DFT results

Crystal & System & Functional & Remark & Result \\
\hline
Si(100)(2×1) with two Cl atoms per dimer (one on each Si) & etch step (*Si)2(*SiCl)SiCl → the surface without it + SiCl2(g) (SiCl2 leaving, with its neighbour's Cl; doped with As; As in place of a subsurface Si, two bonds from the site), cell area 1.18 nm² & HSE06-D3(BJ)//r²SCAN+rVV10 & r2SCAN+rVV10 missed its lab check on desorption; a state is metallic, and so sensitive to the k-mesh; for the first to leave a perfect terrace; for very heavy doping, and the dopant's effect is uncertain by about 0.1 eV; its electronic state is in doubt & reaction energy (to the separated products) 5.12 eV \\
amorphous InGaZnO4 & reaction Zn-O + NH3 → Zn-NH2 + H-O of one molecule with one Zn-O bond, mean over 3 typical bonds & r²SCAN+rVV10 & this method missed its lab check on reaction energies; a learned potential made the glass; the search is unsure in glasses with a metal; at some sites the attacked bond doesn't fully break & reaction energy (from the free gas and the empty glass, negative if favourable) 1.38 eV \\
the reaction Al(iPr-amd)(CH3)2* → Al(CH3)2* + iPr-amd* on Co(0001) & iPr-amd: N,N'-diisopropylacetamidinate & r²SCAN+rVV10//rev-vdW-DF2 & this method puts whole depositions too far uphill & reaction energy (each species adsorbed separately) -0.26 eV \\
reaction SiH2SiH2* → 2 SiH2* on Sc/Si-terminated ScSi(010) (axes c < a < b) & - & rev-vdW-DF2 & not checked against measurements & reaction energy (each species adsorbed separately) 0.05 eV \\
*Pt(CH$_{2}$CHCH$_{2}$) → *Pt + *CH$_{2}$CHCH$_{2}$ on Pt(111) & - & rev-vdW-DF2 & this method puts whole depositions too far uphill & reaction energy (each species adsorbed separately) 0.34 eV \\
transfer of one H atom from adsorbed cyclo[C(CHC)CHCHCHCH] to the surface, giving cyclo[C(CHC)CCHCHCH]*, on the aluminum-terminated (10$\bar{1}$1) facet of Ni$_{2}$Al$_{3}$ & - & optB88-vdW//rev-vdW-DF2 & not checked against measurements & reaction energy (each species adsorbed separately) 0.18 eV \\
fluorinated m-HfO$_{2}$($\bar{1}$11) with 18.3 F/nm² & ligand transfer F* + SiFCl3 → Cl* + SiF2Cl2, which hands Cl to a top Hf atom (originally bonded to 5 F and 3 O), 1.31 nm² supercell & ωB97M-V//r²SCAN+rVV10 & not checked against measurements; other bonds change too; the product has a lower form; the starting site has a lower form; the surface is metastable, as it has a lower form & reaction energy (from the separated reactants to the separated products) 0.69 eV; desorption energy of the gaseous product 0.91 eV \\
Al(CH$_{3}$)$_{3}$* → Al(CH$_{3}$)$_{2}$* + CH$_{3}$* on Al/Ni-terminated NiAl(110) with 22.4 Ni/nm² preadsorbed & supercell area of 0.94 nm² & optB88-vdW//rev-vdW-DF2 & this method puts whole depositions too far uphill; the surface itself rearranges; the program warned about an electronic state; the layer rearranges into a higher form than its reference, and a lower one may exist; an adsorbed state may be short-lived; the layer rearranges into a lower form than its reference & reaction energy (each species adsorbed separately) -0.14 eV \\
GaN(0001) with three Cl for every four top Ga atoms & ligand transfer Cl* + HCOOH → HCOO* + HCl, which hands HCOO to a top Ga atom (originally bonded to 3 N and 2 Cl), 1.05 nm² supercell & RPBE//r²SCAN+rVV10 & not checked against measurements; other bonds change too; the polar slab has an unscreened field & reaction energy (from the separated reactants to the adsorbed products, before desorption) 1.55 eV \\
the reaction CH3CHCHC* → CH3CCHC* + H* on Rh(100) & - & optB88-vdW//rev-vdW-DF2 & not checked against measurements & reaction energy (each species adsorbed separately) 0.17 eV \\
porous organosilicate glass (SiCOH) with two methyl groups to three Si (modelled as Si27C18O45H54) & reaction Si-O + H2S → Si-SH + H-O of one molecule with one Si-O bond, mean over 3 typical bonds & rev-vdW-DF2 on r²SCAN+rVV10 geometries & the same calculation in r2SCAN+rVV10 missed its lab check on reaction energies; the glass is a bond-switching model & reaction energy (from the free gas and the empty glass, negative if favourable) 0.80 eV \\
(110)-oriented germanium in which every top surface atom carries one H atom & etch step (*Ge)(*GeH)2GeF + F2(g) → (*Ge)(*GeH)GeF2 + *GeHF (F2 breaking the Ge-Ge chain bond), cell area 1.36 nm² & RPBE//r²SCAN+rVV10 & not checked against measurements; the molecule's second half may instead land elsewhere or escape & reaction energy (from the separated reactants to the product) -4.70 eV \\
the reaction AlHCl* → AlH* + Cl* on Al-terminated D023-ZrAl3(110) & - & optB88-vdW//rev-vdW-DF2 & this method puts whole depositions too far uphill & reaction energy (each species adsorbed separately) 0.01 eV \\
non-crystalline SiO$_{2}$ with 4.1 surface OH per nm² & reaction O-H* + O-SnBr3* → (O)2SnBr2* + HBr (later ligand exchange; following O-H* + SnBr4 → O-SnBr3* + HBr; the grafted Sn is bonded to one O of the surface), 1.45 nm² supercell & rev-vdW-DF2//r²SCAN+rVV10 & not checked against measurements; one patch of a glass that a learned potential made & reaction energy (to the separated products) 1.23 eV; reaction energy (to the adsorbed products, before desorption) 0.91 eV; desorption energy of the gaseous product 0.33 eV \\
SiHOC(CF$_{3}$)(CHC(CF$_{3}$)(O))(ads) → SiOC(CF$_{3}$)(CHC(CF$_{3}$)(O))(ads) + H(ads) on Cu(111) & - & RPBE//rev-vdW-DF2 & not checked against measurements & reaction energy (each species adsorbed separately) 0.08 eV \\
β-ZrF$_{4}$(100) carrying one extra ZrF$_{4}$ formula unit & ligand transfer F* + TiCl4 → Cl* + TiFCl3, which hands Cl to the added Zr atom (originally bonded to 6 F; already with 2 Cl in place of as many F), 1.54 nm² supercell & HSE06-D3(BJ)//r²SCAN+rVV10 & not checked against measurements; other bonds change too & reaction energy (from the separated reactants to the separated products) 0.11 eV; desorption energy of the gaseous product 0.47 eV \\
reaction Ni(tmeda)Cl2* → NiCl2* + tmeda* on Ni(111) & tmeda: tetramethylethylenediamine & RPBE//rev-vdW-DF2 & this method puts whole depositions too far uphill; may be bound too weakly, as this method favours another spin & reaction energy (each species adsorbed separately) 0.11 eV \\
PH* → H* + P* on Co/Si-terminated CoSi$_{2}$(110) & - & optB88-vdW//rev-vdW-DF2 & not checked against measurements & reaction energy (each species adsorbed separately) -0.39 eV \\
N$_2$H$_4$* → NH$_2$NH* + H* on Mo(321) already carrying 12.6 × 10¹⁴ NH/cm² & 1.11 nm² cell & rev-vdW-DF2 & not checked against measurements & reaction energy (each species adsorbed separately) -1.17 eV \\
loss of one O atom from adsorbed CF$_{2}$O to the Ir(100) surface, leaving CF$_{2}$* and O* & - & RPBE//rev-vdW-DF2 & not checked against measurements & reaction energy (each species adsorbed separately) -0.16 eV \\
amorphous SiOCN with 11 at.% H (Si$_{40}$O$_{40}$N$_{18}$C$_{10}$H$_{14}$ model) & reaction Si-N + CH3OH → Si-OCH3 + H-N of one molecule with one Si-N bond, avg. over 3 typical bond sites & r²SCAN on r²SCAN+rVV10 geometries & the same calculation in r2SCAN+rVV10 missed its lab check on reaction energies; the glass is a bond-switching model; at some sites the attacked bond doesn't fully break & reaction energy (from the free gas and the empty glass, negative if favourable) 1.57 eV \\
Si$_{4}$O$_{5}$N$_{2}$ in non-crystalline form & reaction Si-O + H2 → Si-H + H-O of one molecule with one Si-O bond, site selected as typical, Si–O distance 1.62 Å, first shell of 3 O and 1 N for the attacked Si and 2 Si for the leaving O, Si–O–Si = 124° & rev-vdW-DF2 on r²SCAN+rVV10 geometries & the same calculation in r2SCAN+rVV10 missed its lab check on reaction energies; a learned potential made the glass; the attacked bond doesn't fully break & reaction energy (from the free gas and the empty glass, negative if favourable) 1.87 eV \\
the reaction Hf(MeCp)(CH3)* → Hf(CH3)* + (MeCp)* on Hf/N-terminated HfN(100) & - & optB88-vdW//rev-vdW-DF2 & this method puts whole depositions too far uphill & reaction energy (each species adsorbed separately) 1.19 eV \\
reaction Mo(N(CH3)2)3* → Mo(N(CH3)2)2* + N(CH3)2* on Mo/Si-terminated tetragonal MoSi2(110) & - & RPBE//rev-vdW-DF2 & this method puts whole depositions too far uphill & reaction energy (each species adsorbed separately) 0.07 eV \\